First-principles data

formula, symmetry, theory, remark, energy of mixing from SrTiO3 and CaTiO3 in the I4/mcm structure [meV/atom]
SrCaTi2O6, I-42m, hybrid DFT (HSE06), doubtful: it includes the strain energy of another functional's geometry, 7.802